Simulation summary

## ZrPd$_{2}$Ag (P4/mmm, no. 123)
DFT-PBEsol results
volume: 17 Å³ per atom